First-principles data

When electrons in CaZnAs (C2/m) is calculated with HSE06+SOC, the absolute Seebeck coefficient S(T = 600 K) at doping level N = 1e+18 cm⁻³ is -538 uV/K, the absolute Seebeck coefficient S(T = 600 K) at doping level N = 1e+19 cm⁻³ is -344 uV/K, the absolute Seebeck coefficient S(T = 600 K) at doping level N = 1e+20 cm⁻³ is -180 uV/K and the absolute Seebeck coefficient S(T = 600 K) at doping level N = 1e+21 cm⁻³ is -112 uV/K.

We ran r2SCAN+rVV10 and r2SCAN on stannous hydrogen phosphate (P2$_1$/c) and found that its strongest IR peak position is 2833 cm^-1, its intensity of the strongest infrared line is 4072 km/mol, its sum of IR intensities is 9587 km/mol and its ω$_{LO}$,max is 2967 cm^-1.

We ran r2SCAN on Tl$_3$Tm (Pm$\bar{3}$m) (remark: without LO-TO splitting) and found that its highest Γ-point phonon frequency is 104 cm^-1.

We ran r2SCAN+SOC on CB electrons in MgO$_2$Zn (P3m1) and found that its absolute Seebeck coefficient S(T = 600 K) at doping level N = 1e+18 cm⁻³ is -423 uV/K, its absolute Seebeck coefficient S(T = 600 K) at doping level N = 1e+19 cm⁻³ is -232 uV/K and its absolute Seebeck coefficient S(T = 600 K) at doping level N = 1e+20 cm⁻³ is -81 uV/K.